formula & case & method & remark & activation energy of the vacancy hop relative to Hf's own (barrier difference less binding) [eV] \\
\hline
Ru on Hf's site in amorphous Hf41Si11N48 & mean over sites & PBEsol on r2SCAN geometries & not checked against measurements; a learned potential made the glass; the electronic state varies in some hops; some hops differ from the host atom's; some hops don't start from their lowest state; sites were chosen for an easy hop of the host's atom & -0.20 \\